Compound, Symmetry, Case, Theory, Result
TiMgCl6, "R3, no. 146", "gap: G0W0, wavelength: 238, thickness: 500", G0W0 from r²SCAN, computed G0W0 band gap to which the spectrum is shifted 4.44 eV
Ba3BO3P, "P63/mmc, no. 194", -, G0W0 from r²SCAN, computed G0W0 band gap to which the spectrum is shifted 2.90 eV; bandgap calculated with G0W0 2.90 eV